Calculations on a Ga vacancy near the interface of Al2O3 on GaN(0001) (GaN side of interface 1, the Ga-face (0001) of GaN facing Al2O3, 3.4 Å in, 4 N neighbours) with r2SCAN (remark: one site in one model; shallow levels aren't counted; the defect moves or rebonds away from this site; includes a wider rearrangement of the stack) yield a stable charge with the Fermi level at the VBM of GaN of 3 e and a stable charge with the Fermi level at the CBM of GaN of -3 e. With r2SCAN, we obtain for an O vacancy near the interface of SiO2 on the polar faces of GaN (0.7 Å into the amorphous SiO2 from interface 1, the Ga face, (0001), of GaN against SiO2, at a site bonded to 2 Ga + 1 Si) (remark: one site in one model; shallow levels aren't counted) a stable charge with the Fermi level at the VBM of GaN of 2 e and a stable charge with the Fermi level at the CBM of GaN of 0.00 e. Calculations on an N vacancy near the Si3N4/GaN interface, polar faces of GaN (in GaN, 1.4 Å from interface 1 (GaN (0001), Ga face, against Si3N4), 4 Ga neighbours) with HSE06 (remark: one site in one model; shallow levels aren't counted) yield a stable charge with the Fermi level at the VBM of GaN of 3 e and a stable charge with the Fermi level at the CBM of GaN of -1 e.